GaGeP (P3m1) (+4.5% shear strain between [0001] and [11-20]) was studied in Hartree-Fock+SOC, where its lowest zone-centre optic mode frequency (negative when imaginary) equals 80.79 cm⁻¹.